Task: estimate the HSE06 result for the Si_Hf-Al_Hf complex in HZO [Pc] (polar orthorhombic phase, Hf and Zr in alternate (001) planes, charge 0, spin 1/2, about C1 symmetry, nucleus: Zr with 7 O at 2.02 to 2.37 Å, 2.15 Å from the atom with the most spin) (remark: a lower, rearranged state exists; the isotropic part lacks core polarization).
Answer: Zr-91 spin-dipolar hyperfine constant A_dip (A∥ = A_iso + 2A_dip) -0.60 MHz

Q: What does r2SCAN on HSE06 geometries give for the Ru_Zr defect in m-zirconium dioxide (charge +1, spin 3/2, about C1 symmetry, nucleus: Zr with 7 O at 2.05 to 2.33 Å, 3.37 Å from the atom with the most spin) (remark: hardly checked against measurements for such a metal; the isotropic part lacks core polarization; in a test radical the isotropic part was over 25% off the all-electron value)?
A: The Zr-91 spin-dipolar hyperfine constant A_dip (A∥ = A_iso + 2A_dip) is -0.65 MHz.